Relaxed structures from a DFT study of the reaction NiCp(NO)* → Ni(NO)* + (Cp)* on Al/Ni-terminated NiAl(110) precovered with 2.1 CH3CH(CH2)CH3 per nm²

They can include metastable forms and reference structures, such as a clean host or a free molecule. Learned potentials proposed many of the starting structures, and made any amorphous part.

A slab (Al32C8H18Ni32), relaxed in rev-vdW-DF2 with the first 32 atoms held:
90
Lattice="9.9787 0 0 -3.3262 9.408 0 0 0 25" pbc="T T F"
Ni 0 0 6
Al 2.495 0 6
Ni 4.989 0 6
Al 7.484 0 6
Al -0.832 2.352 6
Ni 1.663 2.352 6
Al 4.158 2.352 6
Ni 6.652 2.352 6
Ni -1.663 4.704 6
Al 0.832 4.704 6
Ni 3.326 4.704 6
Al 5.821 4.704 6
Al -2.495 7.056 6
Ni 0 7.056 6
Al 2.495 7.056 6
Ni 4.989 7.056 6
Al 0.832 1.176 8.037
Ni 3.326 1.176 8.037
Al 5.821 1.176 8.037
Ni 8.316 1.176 8.037
Ni 0 3.528 8.037
Al 2.495 3.528 8.037
Ni 4.989 3.528 8.037
Al 7.484 3.528 8.037
Al -0.832 5.88 8.037
Ni 1.663 5.88 8.037
Al 4.158 5.88 8.037
Ni 6.653 5.88 8.037
Ni -1.663 8.232 8.037
Al 0.832 8.232 8.037
Ni 3.326 8.232 8.037
Al 5.821 8.232 8.037
Al 2.513 -0.001 10.046
Al 4.167 2.332 10.028
Al 0.851 4.715 10.019
Ni 3.333 4.688 10.01
Al -2.483 7.045 10.017
Al 2.508 7.047 10.041
Ni 4.979 7.034 9.993
Ni 0.026 7.06 10.001
Ni 1.678 9.393 10.014
Ni 0.031 0.01 10.076
Al 7.503 0.003 10.077
Al -0.823 2.332 10.099
Ni 1.657 2.335 10.071
Ni 6.696 2.361 10.143
Al 5.833 4.683 10.082
Ni 8.309 4.671 10.085
Ni 4.934 3.444 11.946
Ni 0.064 3.618 11.92
Ni 6.705 5.929 11.948
Ni -1.63 8.205 11.921
Ni 3.343 1.16 11.973
Ni 1.696 5.877 11.965
Ni 3.331 8.178 11.973
Al 5.823 1.111 12.137
Ni 8.331 1.14 12.075
Al 4.174 5.847 12.127
Al -0.775 5.914 12.1
Al 5.818 8.165 12.059
Al 2.512 3.523 12.162
Al 0.849 8.22 12.163
Al 0.872 1.142 12.282
Al 7.509 3.543 12.364
H 8.556 1.337 13.912
C -0.305 1.135 14.008
H 6.711 5.181 14.24
C 6.929 4.088 14.273
H 5.932 3.616 14.388
H 6.435 8.393 14.354
H 0.033 2.056 14.514
H -0.259 4.299 14.637
H -1.288 9.296 14.843
C 6.509 9.333 14.95
C 7.775 3.81 15.526
C -0.879 4.57 15.509
H -1.058 5.659 15.455
H 4.402 9.244 15.518
H 7.993 2.729 15.569
C -2.087 9.324 15.601
C 5.394 9.275 15.997
H 1.382 0.824 16.211
H -1.966 8.449 16.259
H -0.288 4.373 16.418
H 5.493 8.378 16.629
H 8.756 0.75 16.656
H 6.031 3.603 16.831
C 6.974 4.167 16.787
H 6.725 5.241 16.793
H 7.549 3.947 17.701
